Q: What does r2SCAN meta-GGA give for a (210) slab of orthorhombic SnB₄S₇ (Pmn2₁) (S-terminated, with BS and S beneath, from the bulk band edges)?
A: The electron affinity is 3.36 eV.

Q: What does HSE06 hybrid DFT give for a (100) slab of orthorhombic MgV₃O₇ (Pnma) (Mg-terminated, with 2 O, O and 2 V beneath, from the bulk band edges)?
A: The electron affinity is 1.69 eV.

Q: What does r2SCAN meta-GGA give for a (010) slab of wurtz-stannite Li₂CdSiS₄ (Li₂S₂-terminated, with S beneath, from the bulk band edges)?
A: The electron affinity is 2.96 eV.

Q: What does HSE06 hybrid DFT give for a (111) slab of monoclinic AgAuP₃ (C2/m) (terminated by a half-occupied layer of Ag, with P beneath, from the bulk band edges)?
A: The electron affinity is 4.55 eV.